Computed values

O₂ adsorbate on a clean NiSi(010) substrate, space group Pnma (No. 62, standard setting), b shortest, coverage 0.89 per nm², reacted: split into 2 × O (on Si), 1 O-O bond opened / RPBE (remark: not checked against measurements; the thin slab distorts; the surface is metastable, as it has a lower form; other products may be lower) / ΔE_ads, reactive, from the gas phase (exothermic < 0) -6.32 eV
bare m-ZrO₂(1̄11) with adsorbed H₂O, coverage 0.75 per nm², reacted: split into OH (on Zr) and H (on O), 1 O-H bond opened / HSE06-D3//r2SCAN+rVV10 (remark: other products may be lower) / ΔE_ads, reactive, from the gas phase (exothermic < 0) -1.47 eV
atomic O adsorbed on amorphous SiO2 with 2.1 OSiMe3 and 2.1 OH per nm², coverage 0.69 per nm², reacted: CH3O (with CH3 from the surface, on Si) / ωB97M-V//r2SCAN+rVV10 (remark: not checked against measurements; one small patch, and a learned potential made the glass; the surface is metastable, as it has a lower form; other products may be lower) / ΔE_ads, reactive, from the gas phase (exothermic < 0) -5.37 eV
trifluoroacetylacetone (enol) adsorbed on hydroxylated monoclinic HfO2(-111), with 2.3 terminal OH and 2.3 bridging OH per nm², coverage 0.76 per nm², reacted: split into C5H4O2F3 (on Hf) and H (on O), 1 O-H bond opened / r2SCAN+rVV10 (remark: not checked against measurements; other products may be lower) / ΔE_ads, reactive, from the gas phase (exothermic < 0) -2.17 eV
HF/AlN(101̄0) adsorption system with a bare substrate, coverage 1.08 per nm², reacted: split into F (on Al) and H (on N), 1 F-H bond opened / RPBE-D3//r2SCAN+rVV10 (remark: not checked against measurements) / ΔE_ads, reactive, from the gas phase (exothermic < 0) -3.33 eV
MeOH adsorbed on bare GaN(10-10), coverage 1.01 per nm², reacted: split into CH3O (on Ga) and H (on N), 1 O-H bond opened / RPBE-D3//r2SCAN+rVV10 (remark: not checked against measurements; other products may be lower) / ΔE_ads, reactive, from the gas phase (exothermic < 0) -2.10 eV
HfCl₄ over fluorinated β-Ga₂O₃(010) bearing F at 2.9 nm⁻² in terminal and 8.7 nm⁻² in bridging sites, coverage 0.73 per nm², reacted: split into HfCl3 (on F and Ga) and Cl (on Ga), 1 Hf-Cl bond opened / rev-vdW-DF2//r2SCAN+rVV10 (remark: not checked against measurements; the surface is metastable, as it has a lower form; other products may be lower) / ΔE_ads, reactive, from the gas phase (exothermic < 0) -1.94 eV
HBr on a (2×1)-O overlayer at threefold hollows on W(110), θ_O = 1/2 ML, coverage 0.88 per nm², reacted: split into Br (on W) and H (on W), 1 Br-H bond opened / vdW-DF2 (remark: not checked against measurements; other products may be lower) / ΔE_ads, reactive, from the gas phase (exothermic < 0) -1.52 eV
RuO4 adsorbed on bare RuAl(110), coverage 1.00 per nm², reacted: split into RuO2 (on Al and Ru) and 2 × O (on Al and Ru), 2 Ru-O bonds opened / rev-vdW-DF2 (remark: the same calculation in r2SCAN+rVV10 missed its lab check; other products may be lower) / ΔE_ads, reactive, from the gas phase (exothermic < 0) -6.47 eV
H₂O on an otherwise clean Nb(110) surface, coverage 0.81 per nm², reacted: split into OH (on Nb) and H (on Nb), 1 O-H bond opened / RPBE (remark: the same calculation in r2SCAN+rVV10 missed its lab check; other products may be lower) / ΔE_ads, reactive, from the gas phase (exothermic < 0) -2.34 eV
SiMe3(OH) adsorbed on bare α-Al2O3(0001), coverage 0.73 per nm², reacted: split into SiC2H7O (on Al and O) and CH3 (on Al), 1 Si-C bond opened / RPBE-D3//r2SCAN+rVV10 (remark: not checked against measurements; other products may be lower) / ΔE_ads, reactive, from the gas phase (exothermic < 0) -1.84 eV
ZrCp(NMe2)3 adsorbed on TiN(111), with a full layer of O in the places of the next N, and H on one O in three, coverage 0.62 per nm², reacted: ZrC11H24N3 (with H from the surface, unbound) / rev-vdW-DF2 (remark: not checked against measurements; an idealized termination; other products may be lower) / ΔE_ads, reactive, from the gas phase (exothermic < 0) -1.73 eV
Si(100)-(2×1) with one OH and one H on each dimer (OH all on the same side of the row) and adsorbed SiF₂, coverage 0.85 per nm², reacted: SiOHF2 (with OH from the surface, on Si) / ωB97M-V//r2SCAN+rVV10 (remark: not checked against measurements; other products may be lower) / ΔE_ads, reactive, from the gas phase (exothermic < 0) -2.28 eV
ZrCp(NMe2)3 adsorbed on Mo(110), with half a layer of O in threefold hollows (2×1), coverage 0.89 per nm², reacted: split into ZrC9H17N2 (on Mo and O) and C2H6N (on Mo), 1 Zr-N bond opened / rev-vdW-DF2 (remark: not checked against measurements; other products may be lower) / ΔE_ads, reactive, from the gas phase (exothermic < 0) -2.90 eV
F₂ on an otherwise clean Ir(111) surface, coverage 0.98 per nm², reacted: split into 2 × F (on Ir), 1 F-F bond opened / vdW-DF2 (remark: the same calculation in r2SCAN+rVV10 missed its lab check) / ΔE_ads, reactive, from the gas phase (exothermic < 0) -4.97 eV
WOCl₄ on an otherwise clean Co(0001) surface, coverage 1.19 per nm², reacted: split into WOCl3 (on Co) and Cl (on Co), 1 W-Cl bond opened / vdW-DF2 (remark: the same calculation in r2SCAN+rVV10 missed its lab check; other products may be lower) / ΔE_ads, reactive, from the gas phase (exothermic < 0) -2.17 eV
CH3COOH on the clean Ta(110) surface, coverage 0.81 per nm², reacted: split into C2H3O (on Ta) and OH (on Ta), 1 C-O bond opened / r2SCAN+rVV10 (remark: this method missed its lab check; other products may be lower) / ΔE_ads, reactive, from the gas phase (exothermic < 0) -4.96 eV
CF on 1 ML fcc-site H preadsorbed on Ru(0001), coverage 0.99 per nm², reacted: CHF (with H from the surface, on Ru) / vdW-DF2 (remark: not checked against measurements; other products may be lower) / ΔE_ads, reactive, from the gas phase (exothermic < 0) -3.66 eV
XeF₂/InP(110) adsorption system with a bare substrate, coverage 0.68 per nm², reacted: split into Xe (unbound), F (on P) and F (on In), 2 Xe-F bonds opened / RPBE-D3//r2SCAN+rVV10 (remark: the same calculation in r2SCAN+rVV10 missed its lab check; other products may be lower) / ΔE_ads, reactive, from the gas phase (exothermic < 0) -4.65 eV
CF₃COOH on (2×1) Si₀.₅Ge₀.₅(100) with the dimer dangling bonds saturated by hydrogen, one H per dimer atom, coverage 0.82 per nm², reacted: C2H2O2F3 (with H from the surface, on Si) / RPBE-D3//r2SCAN+rVV10 (remark: not checked against measurements; one random arrangement of the alloy; other products may be lower) / ΔE_ads, reactive, from the gas phase (exothermic < 0) -1.15 eV
BCl3 adsorbed on hydroxylated wurtzite ZnO(10-10), with 3.0 terminal OH, 3.0 bridging OH and 3.0 H2O per nm², coverage 0.75 per nm², reacted: split into BOHCl2 (with OH from the surface, unbound) and Cl (on Zn), 1 B-Cl bond opened / ωB97M-V//r2SCAN+rVV10 (remark: not checked against measurements; other products may be lower) / ΔE_ads, reactive, from the gas phase (exothermic < 0) -2.03 eV
TaCl5 adsorbed on bare C54-TiSi2(001), coverage 0.64 per nm², reacted: split into TaCl4 (on Si and Ti) and Cl (on Ti), 1 Ta-Cl bond opened / optB88-vdW (remark: not checked against measurements; the thin slab distorts; the surface is metastable, as it has a lower form; other products may be lower) / ΔE_ads, reactive, from the gas phase (exothermic < 0) -5.55 eV
Ti(NMe2)4 adsorbed on bare Ti(0001), coverage 0.84 per nm², reacted: split into TiC8H22N4 (on Ti) and 2 × H (on Ti), 1 Ti-N and 3 C-H bonds opened and 1 Ti-C and 1 Ti-H bonds formed / r2SCAN+rVV10 (remark: this method missed its lab check; the slab's magnetism is unchecked; the slab's magnetism is probably much exaggerated; other products may be lower) / ΔE_ads, reactive, from the gas phase (exothermic < 0) -7.25 eV
HNO₃ on an otherwise clean Cu(111) surface, coverage 1.14 per nm², reacted: split into NO2 (on Cu) and OH (on Cu), 1 N-O bond opened / vdW-DF2 (remark: the same calculation in r2SCAN+rVV10 missed its lab check; other products may be lower) / ΔE_ads, reactive, from the gas phase (exothermic < 0) -2.45 eV
SiH₄ on the clean rutile GeO₂(110) surface, coverage 0.93 per nm², reacted: split into SiH3 (on O) and H (on Ge), 1 Si-H bond opened / rev-vdW-DF2//r2SCAN+rVV10 (remark: not checked against measurements; depends on the slab's thickness; other products may be lower) / ΔE_ads, reactive, from the gas phase (exothermic < 0) -1.74 eV
hexafluoroacetylacetone (enol) adsorbed on bare rutile TiO2(110), coverage 0.87 per nm², reacted: split into C5HO2F6 (on Ti) and H (on O), 1 O-H bond opened / HSE06-D3//r2SCAN+rVV10 (remark: not checked against measurements; depends on the slab's thickness; other products may be lower) / ΔE_ads, reactive, from the gas phase (exothermic < 0) -2.22 eV
HF adsorbed on amorphous InGaZnO4 with 6.9 OH per nm², coverage 0.86 per nm², reacted: split into F (on Ga) and H (on O), 1 F-H bond opened / r2SCAN+rVV10 (remark: not checked against measurements; one small patch, and a learned potential made the glass; the surface is metastable, as it has a lower form; other products may be lower) / ΔE_ads, reactive, from the gas phase (exothermic < 0) -1.66 eV
TiCl₄ on an otherwise clean Ni(111) surface, coverage 1.20 per nm², reacted: split into TiCl3 (on Ni) and Cl (on Ni), 1 Ti-Cl bond opened / r2SCAN+rVV10 (remark: this method missed its lab check; other products may be lower) / ΔE_ads, reactive, from the gas phase (exothermic < 0) -2.76 eV
HfCp2Cl2 adsorbed on bare RuO2(110), coverage 0.85 per nm², reacted: split into HfC10H10Cl (on O and Ru) and Cl (on Ru), 2 Hf-C and 1 Hf-Cl bonds opened / vdW-DF2 (remark: the same calculation in r2SCAN+rVV10 missed its lab check; other products may be lower) / ΔE_ads, reactive, from the gas phase (exothermic < 0) -2.17 eV
HCl adsorbate on hexagonal La₂O₃(0001) bearing 10.0 OH per nm² from hydroxylation, coverage 0.83 per nm², reacted: split into Cl (on La) and H (on O), 1 Cl-H bond opened / HSE06-D3//r2SCAN+rVV10 (remark: not checked against measurements; one of several forms of this termination; the surface is metastable, as it has a lower form; other products may be lower) / ΔE_ads, reactive, from the gas phase (exothermic < 0) -2.27 eV
benzaldehyde adsorbed on amorphous Si3N4 with 4.3 NH2 and 4.3 NH per nm², coverage 0.86 per nm², reacted: its O on 1 Si, 1 of its C on 1 N, inserted into a surface bond, and in the surface 1 Si-N bond opened and 1 Si-N bond formed / r2SCAN+rVV10 (remark: not checked against measurements; one small patch, and a learned potential made the glass; the surface is metastable, as it has a lower form; other products may be lower) / ΔE_ads, reactive, from the gas phase (exothermic < 0) -1.45 eV
SiCl₄ on fluorinated rutile SnO₂(110) (4.7 terminal F and 4.7 bridging F per nm²), coverage 0.78 per nm², reacted: split into SiFCl3 (with F from the surface, unbound) and Cl (on Sn), 1 Si-Cl bond opened / rev-vdW-DF2//r2SCAN+rVV10 (remark: not checked against measurements; depends on the slab's thickness; other products may be lower) / ΔE_ads, reactive, from the gas phase (exothermic < 0) -1.06 eV